GaN(0001), with three Cl for every four top Ga atoms, etch step *GaCl + *N + HF(g) + HF(g) → *GaCl-F + *N-H + HF(g), where F is shared with Ga and Ga (HF splitting its H-F bond over GaCl and N, with a second HF as the proton's relay), at a site where one N atom starts bonded to Ga at 1.93, Ga at 1.94, Ga at 1.95, Ga at 1.98 Å, 1.05 nm² cell
functional: HSE06-D3(BJ)//r2SCAN+rVV10
remark: not checked against measurements; a higher saddle may lie on the way; other bonds change too; the polar slab has an unscreened field; the saddle covers only a later part of the step
intrinsic barrier from the adsorbed state: 1.88 eV
energy of the transition state relative to the isolated reactants: 0.99 eV
overall barrier height with desorption, max(Ej − Ei) for state j after state i: 1.88 eV

hexagonal La2O3 [P-3m1], Ti on La's site, charge 0, spin 1/2, about Cs symmetry, nucleus: La with 7 O at 2.34 to 2.77 Å, 3.44 Å from the atom with the most spin
functional: DD-PBE0 on HSE06 geometries
site spin magnetisation (Voronoi-cell integration): 0.005 electrons

theta-TaN [P-6m2], Sn on Ta's site next to a vacancy of Ta, in the lowest form on its migration path
functional: PBEsol
remark: a rival form or path lies close; not checked against measurements
algebraically smallest eigenvalue of Pij, the elastic dipole tensor (positive if the crystal expands): -6.6 eV
middle principal value of the elastic dipole tensor Pij (positive = expands the crystal): 7.8 eV
largest principal value of the elastic dipole tensor (positive for lattice expansion): 7.8 eV

clean Ag(111), band of the umbrella of CH3 bonded to N (mixed with the antisymmetric deformation of CH3 bonded to Si; 2 modes per cell) at the reacting site after the step SiMe3(NMe2) → SiMe3* + NMe2*, lateral cell size 1.2 nm²
functional: rev-vdW-DF2
remark: not checked against measurements; the product may have lower forms
infrared intensity per cell for polarization perpendicular to the surface: 0.5 km/mol

vapor-phase ligand metathesis of AlH2(CH3) with SiH4 giving AlH3 and SiH3CH3
functional: transition-state theory with Eckart tunneling on r2SCAN-D4//ωB97X-D3(BJ)
remark: not checked against measurements
base-10 logarithm of the limiting high-pressure rate constant k∞ in cm³ molecule⁻¹ s⁻¹ at 100 °C: -25.0
base-10 logarithm of the limiting high-pressure rate constant k∞ in cm³ molecule⁻¹ s⁻¹ at 200 °C: -22.5
base-10 logarithm of the limiting high-pressure rate constant k∞ in cm³ molecule⁻¹ s⁻¹ at 300 °C: -20.9
base-10 logarithm of the limiting high-pressure rate constant k∞ in cm³ molecule⁻¹ s⁻¹ at 400 °C: -19.7

Sc-doped CaTiO3 perovskite with 1 Sc on Ti sites and 1 interstitial hydrogen per 8 f.u., lowest-energy config. found, stress = 0, SG P1, pseudocubic a ≤ b ≤ c
functional: LDA
remark: not checked against measurements
a-axis lattice constant: 3.765 Å
b-axis length: 3.790 Å
c: 3.826 Å
volume per formula unit: 54.57 Å3
average bond angle at anions shared by neighboring octahedra: 151.2 °
max. cell-angle deviation from 90°: 1.4 °

Si(100)-(2×1), with one H on each dimer atom, reaction Si-H* + VOCl3 → Si-VOCl2* + HCl (ligand exchange on a hydrogen-ended surface), 1.18 nm² cell
functional: HSE06-D3(BJ)//r2SCAN+rVV10
remark: not checked against measurements
energy of adsorption before reaction, with negative values for bound states: -0.53 eV
reaction energy with both reactants and products at infinite separation: 0.28 eV
reaction energy from separated reactants to adsorbed products, before desorption: 0.52 eV

amorphous oxide with a metal composition of In:Ga:Zn = 1:1:4, Zn atom (bonded to 4 O; 2.81 Å from the defect) at interstitial H (charge -1; as a hydroxyl; nearest metals Zn at 2.5 Å, Zn at 2.5 Å, In at 2.7 Å, Zn at 2.7 Å and Zn at 2.8 Å)
functional: HSE06 on r2SCAN geometries
remark: such values missed their lab check; a learned potential made the glass; metals trap two of the electrons, and in HSE06 such forms are almost never as stable as charge +1; includes a lasting rearrangement of the glass
C_Q(⁶⁷Zn): -26.4 MHz

hexagonal BN, V_N–Al_B pair, charge 0, S = 1/2, close to C2 site symmetry, experimental lattice parameters
functional: HSE06
combined contribution of all aluminum atoms to the net spin magnetisation: 0.12 electrons
combined contribution of all boron atoms to the net spin magnetisation: 0.75 electrons
combined contribution of all nitrogen atoms to the net spin magnetisation: 0.13 electrons

hydrogen interstitial (H_i) in a-In-Al-Zn-O with In:Al:Zn = 3:1:2, mean value over samples
functional: HSE06 + transition-state theory with r2SCAN prefactors
remark: a learned potential made the glass; the activation energy is too high, to judge by measurements on In-Ga-Zn oxides
diffusion activation energy of the defect (charge state +1, 100–400 °C): 1.26 eV

InGaZnO4 (amorphous, surface OH: 6.9 nm⁻²), gain peak (mostly the wag of CH2 bonded to C and O) in the infrared difference spectrum (after less before, reacting groups only, field normal to the surface, 20 cm-1 line width) of the step O-H* + Si(OEt)4 → O-Si(OEt)3* + EtOH, lateral cell size 1.2 nm²
functional: r2SCAN+rVV10
remark: such values missed their lab check in r2SCAN+rVV10; one small patch, and a learned potential made the glass; the product may have lower forms
band position (harmonic approximation): 1402 cm^-1

amorphous oxide with a metal composition of In:Ga:Zn = 5:1:6, In atom (neighbours O at 2.04, 2.05 and 2.31 Å; H at 2.13 Å; nearest metal Zn at 2.97 Å; 2.1 Å from the defect) with the most spin in its sphere at an O vacancy holding one H (charge 0; as H on metal; the missing O was bonded to 1 In, 1 Ga and 1 Zn; nearest metals Ga at 2.0 Å, In at 2.1 Å, Zn at 2.5 Å, Zn at 3.3 Å and Zn at 3.7 Å)
functional: r2SCAN
remark: a learned potential made the glass; it may ionize in a larger cell; this form is never the stable one in HSE06
s contribution to the local spin moment in the PAW sphere: 0.159 electrons
spin-up minus spin-down p occupancy of the atom's PAW sphere: 0.099 electrons
d component of the site-projected spin magnetisation (PAW sphere): -0.004 electrons

TiN [Fm-3m], cleavage through a sheet of Pt on Ti sites in the (100) plane, 2.79 Pt per nm² or 1 per 4 primitive cells of the plane, neutral cell, cut between atomic planes 2.12 Å apart, with Ti and N outermost on both sides
functional: r2SCAN
unrelaxed separation energy at an opening displacement of 2.2 Å: 2.628 J/m²
ideal work of separation (rigid, fully separated): 2.966 J/m²

(0001) facet of LaF3, reaction La* + 3 F* + 3 CF3COOH(g) → La vacancy + La(CF3COO)3(g) + 3 HF(g) at a top La atom (originally bonded to 9 F), lateral cell area of 1.33 nm²
functional: RPBE//r2SCAN+rVV10
remark: r2SCAN+rVV10 missed its lab check on which materials etch
overall reaction energy per atom removed: 3.17 eV

one Ga atom replacing an Ni atom in the topmost plane of the spin-polarized, ferromagnetic Ni(100) surface
functional: BEEF-vdW on rescaled rev-vdW-DF2 geometries
remark: the same calculation in rev-vdW-DF2 missed its lab check on pure metals
E_f(Ga_Ni) vs. GaH3(g) − 3/2 H2(g) and FM solid Ni: -2.85 eV
segregation energy relative to the equivalent site 5.2 Å below the surface (negative if this site is favored): -0.51 eV

MoSi2 [I4/mmm], F_i defect, HF/H2 atmosphere at 1 bar per gas, in the absence of compound formation
functional: PBEsol on rescaled r2SCAN geometries
remark: not checked against measurements
log₁₀ solubility of F (F/host atomic ratio) at 100 °C: -75.8
log₁₀ solubility of F (F/host atomic ratio) at 400 °C: -43.9
log₁₀ solubility of F (F/host atomic ratio) at 800 °C: -29.1

HCHO* → HCO* + H* on Mo(110) precovered with 8.9 Cl/nm², simulation cell of 1.12 nm² in the surface plane
functional: harmonic transition-state theory on optB88-vdW//rev-vdW-DF2
remark: the same calculation in rev-vdW-DF2 missed its lab check on clean surfaces' barriers; the layer rearranges into a higher form than its reference, and a lower one may exist
log10(kf/s⁻¹) at 200 °C: 6.8
log10(kf/s⁻¹) at 300 °C: 7.9
log10(kf/s⁻¹) at 400 °C: 8.7
log₁₀(k_−1/s⁻¹), reverse step, per site with θ = 1 for each reacting adsorbate, T = 300 °C: 6.9

orthorhombic Sb2Se3 [Pnma], Li on Sb's site, on the 4c site with 6 Se neighbours at a mean 2.95 Å, with the pure elements as reservoirs
functional: HSE06
remark: not checked against measurements
formation energy ΔEf with the Fermi level at the center of the bandgap: -1.30 eV
defect charge state q (EF at midgap): -2 e
E_form at the VBM (q = 0): -0.75 eV
E_form at the VBM (q = -2): 0.14 eV

non-crystalline WO3, reaction W-O + HBr → W-Br + H-O of one molecule with one W-O bond, attack on W bonded to 5 O, cleaving one typical 1.91 Å bond to O that bridges 2 W at 108°
functional: transition-state theory on r2SCAN+rVV10
remark: not checked against measurements; a learned potential made the glass; its cells are open ones, with large voids; the attacked bond doesn't fully break; no tunnelling or back reaction
pre-exponential factor including the ZPE term at 25 °C (log10 of the value in s⁻¹): 13.1
pre-exponential factor including the ZPE term at 400 °C (log10 of the value in s⁻¹): 12.8
pre-exponential factor including the ZPE term at 900 °C (log10 of the value in s⁻¹): 12.7

Al2O3 on the As-terminated (001) face of In0.5Ga0.5As, As atom (bonded to 1 O at 1.79 Å, 1 Ga at 2.56 Å and 1 In at 2.70 Å; bonded to the added O; 0.9 Å into the In0.5Ga0.5As from the interface) at an As dangling bond (backed by one As, one Ga and one In) with O in place of the As (charge 0; 1.5 Å into the In0.5Ga0.5As from the interface) in a stack
functional: r2SCAN ΔSCF on HSE06 geometries
remark: atoms' shifts narrowly missed their lab check; one small model of the interface; the alloy is an ordered stand-in
EB(As 3d, with defect) − EB(As 3d, same atom without defect): 0.29 eV

the product complex of the gas-phase abstraction Ti(CH3)2Cp2 + O → Ti(CH2)(CH3)Cp2 + OH, triplet
functional: ωB97X-D3(BJ)
entropy change from the isolated reactants at 298 K and 1 bar: -99.4 J/(mol K)
Hirshfeld partial charge summed over the first reactant's atoms: 0.19 e
spin density summed over the first reactant's atoms: 1.01

fluorinated monoclinic HfO2(-111) surface at a F coverage of 18.3 nm⁻², reaction Hf(CO)2* + 4 F* → Hf vacancy + HfF4(CO)2(g) at a top Hf atom (originally bonded to 6 F; already out on the surface, 6.3 Å from its lattice site), restructured surface, 1.31 nm² supercell
functional: RPBE//r2SCAN+rVV10
remark: not checked against measurements; the surface has many rebuilt forms, and lower ones may exist; the surface is metastable, as it has a lower form
E_des of the etch product: 0.42 eV

diamond-cubic Ge [Fd-3m], Pt on Ge's site, at the measured lattice, charge -1, spin 1/2, about Cs symmetry, nucleus: Ge with 4 Ge at 2.45 Å, 6.2 Å from the atom with the most spin, mean of 2 alike
functional: r2SCAN on HSE06 geometries
remark: sensitive to the k-mesh; rough, as it's sensitive to the k-mesh; the isotropic part lacks core polarization
⁷³Ge isotropic HF parameter a: -14.0 MHz
⁷³Ge anisotropic hf coupling A_aniso (A∥ = A_iso + 2A_aniso): -2.12 MHz

gas-phase dissociative ionization e⁻ + Ti(NMe2)3(OSiH3) → Ti(NMe2)2(OSiH3) + NMe2⁺ (rearranged) + 2 e⁻
functional: PBE0-D3(BJ)//ωB97X-D3(BJ)
remark: not checked against measurements
thermochemical reaction threshold ΔE(0 K): 9.09 eV

gaseous SnCl2(NMe3), name: dichloro(trimethylamine)tin
functional: binary-encounter-Bethe (BEB) theory on G0W0 levels//ωB97X-D3(BJ)
remark: this method missed its lab check
peak total electron-impact ionisation cross-section: 22.8 Å²

O3Y2 [Ia-3], bixbyite structure, uniaxial tension along [100], other stresses relaxed
functional: r2SCAN
remark: past the first instability in r2SCAN
strain energy at 20% tensile strain: 312.3 meV atom⁻¹
strain energy at 20.6% tensile strain: 331.8 meV atom⁻¹
strain energy at 21.2% tensile strain: 352.0 meV atom⁻¹
strain energy at 22.5% tensile strain: 392.0 meV atom⁻¹
strain energy at 23.1% tensile strain: 411.6 meV atom⁻¹
strain energy at 23.8% tensile strain: 430.3 meV atom⁻¹

bare 4H-SiC(11-20), C atom (bonded to 3 H and C) of intact adsorbed EtSH, adsorption density 0.93 nm⁻²
functional: r2SCAN+rVV10
remark: at best metastable, as a reacted form is lower
C-H bond distance: 1.09 Å
d_C-C: 1.51 Å
Δz above the uppermost heavy atom of the adsorbate-free surface: 3.3 Å

octafluorocyclobutane adsorbed on hydroxylated β-Ga2O3(010), with 5.8 terminal OH and 5.8 bridging OH per nm², adsorbed as the whole molecule, 0.73 per square nanometre
functional: r2SCAN+rVV10
d_min(F_ads···Ga_surf), nonbonded: 2.66 Å
largest Δr(C–F) upon adsorption: 0.011 Å

elementary step TaF5(ads) + H(ads) → TaF4(ads) + HF(ads) on Al-terminated Al3Ta(110) at a precoverage of 17.2 H nm⁻², simulation cell of 1.4 nm² in the surface plane
functional: RPBE//rev-vdW-DF2
remark: the surface itself rearranges; the barrier may be too high, as the path starts above the reactants' lowest state; the layer rearranges into a higher form than its reference, and a lower one may exist; the search may have missed a lower arrangement of the layer; may include a further rebuilding of the surface; only an estimate, as no saddle converged
barrier height from the separately adsorbed reactants: 4.36 eV

acid hydrolysis of the Si–C bond in SiF3-CH2Si(OH)3 (a cluster model of SiC or SiCO) by H3O⁺ in aqueous solution, associative attack at 1 molar etchant, with 3 more water molecules included explicitly
functional: r2SCAN-D4/SMD//B3LYP-D4
remark: this method missed its lab check; probably too high, as the hydronium must stay beside the bond
ΔG of the reactant complex vs. separated reactants (25 °C): 26.4 kJ/mol
first transition-state free energy with respect to infinitely separated reactants (silicon–oxygen bond formation and hydrogen transfer, 25 °C): 101.7 kJ/mol
relative Gibbs energy of the intermediate adduct (25 °C, separated reactants taken as zero): 66.7 kJ/mol
Gibbs free energy of TS2 (Si–C bond cleavage with H transfer) relative to the separated reactants at 25 °C: 163.6 kJ/mol
ΔGPC relative to isolated reactants (T = 25 °C): -48.0 kJ/mol

amorphous oxide with a metal composition of In:Ga:Zn = 2:3:1, O atom (bonded to 2 Ga and 1 Zn at 1.85 to 2.11 Å), quenched sample no. 3, free of defects
functional: r2SCAN
remark: such values missed their lab check; a learned potential made the glass
nuclear quadrupole coupling constant C_Q of ¹⁷O: 5.10 MHz
EFG asymmetry parameter η: 0.86

an adlayer of atomic Cl on Rh(100), 1.16 nm² cell
functional: RPBE//rev-vdW-DF2
mean formation energy per adsorbate at 10.3 per nm², against Cl2(g): -1.18 eV
mean formation energy per adsorbate at 13.8 per nm², against Cl2(g): -0.44 eV